First-principles data

Compound	Space group	System	Theory	Remark	¹⁷⁷Hf isotropic hyperfine parameter a_iso [MHz]	¹⁷⁷Hf anisotropic hyperfine parameter b (A∥ = a + 2b) [MHz]
monoclinic hafnium(IV) oxide	No. 14	silicon–tin defect pair (Si_Hf–Sn_Hf), charge +1, spin 1/2, about C1 symmetry, nucleus: Hf with 7 O at 2.04 to 2.21 Å, 2.18 Å from the atom with the most spin	HSE06	the isotropic part lacks core polarization	-18.9	-0.98